Computed values

## Pt5Zn [P4/mmm], (110) surface, 9.7 Å film
r2SCAN results
average nearest-neighbor distance: 2.680 angstrom
vertical distance between the film's topmost and bottommost nuclei: 8.095 angstrom
minimum distance between any two atoms: 2.594 angstrom

## Y₂CI₂ [P3̄m1], two-dimensional structure, thickness 1 layer
HSE06+D3 results
average nearest-neighbor distance: 2.781 angstrom
thickness between the outermost atoms: 6.913 angstrom
lattice parameter a: 3.843 angstrom

## half-Heusler MgPdSb [F-43m], (110) surface, 6.6 Å film
r2SCAN results
average nearest-neighbor distance: 2.650 angstrom
vertical distance between the film's topmost and bottommost nuclei: 4.595 angstrom
minimum distance between any two atoms: 2.588 angstrom

## Mn₂Ag₂AlS₆ (010) surface [C2/m], 5.1 Å thick
PBEsol results
average nearest-neighbor distance: 2.268 angstrom
vertical distance between the film's topmost and bottommost nuclei: 3.580 angstrom
minimum distance between any two atoms: 2.227 angstrom